Sr6Te3S2Se (C2)
functional: r2SCAN+D3(BJ)-ATM
calculated band gap: 2.2 eV

Ga2O3 (Ia-3), at 6 GPa
functional: r2SCAN+D3(BJ)
static dielectric constant: 11
experiment: Ga2O3 (C2/m) at ambient pressure: static permittivity 10 (approximate)